crystal; symmetry; system; method; remark; result
bismuth indium telluride BiIn₃Te₆; No. 11; missing Te atom (VTe), Wyckoff site 2e at 0.21, 0.25, 0.57, growth conditions giving the lowest defect formation energy; r2SCAN+rVV10 with HSE06 band edges; further charges may be stable; formation energy with Fermi level in mid gap 0.96 eV
corundum Al₂O₃; -; F interstitial migration, q = -1; r2SCAN; this method missed its lab check; migration barrier (in all three dimensions) 2.41 eV